First-principles data

r²SCAN predicts that KTaO3 (Pm-3m) (cubic perovskite structure) has a Bader charge of Ta (on the site beside 6 O) of 2.99 e, a Bader charge of O (on the site beside 2 Ta) of -1.27 e and a Bader charge of K (on the site beside 12 O) of 0.83 e.